Computed values

* 4H-SiC (P63mc, #186), carbon self-interstitial, polytype 4H, total charge Q = -1, local symmetry Cs: r2SCAN meta-GGA C-C bond distance at the defect site 1.430 Å, total magnetic moment (spin contribution) 1 μB